wurtzite GaN (No. 186), pair made of As on the N site and Mn on the Ga site, charge +1, spin 3/2, about Cs symmetry, nucleus: Ga with 4 N at 1.94 to 1.98 Å, 3.29 Å from the atom with the most spin, mean of 2 alike; r²SCAN on HSE06 geometries; nuclear quadrupole coupling constant (NQCC) of gallium-69 8.90 MHz; net unpaired spin inside the atomic Voronoi polyhedron 0.012 electrons